r²SCAN+rVV10 with HSE06 band edges predicts that a Te vacancy defect in SbSiTe3 in R-3, no. 148 (in the growth that favours it most) has a formation energy at the VBM for charge state -4 of 2.94 eV.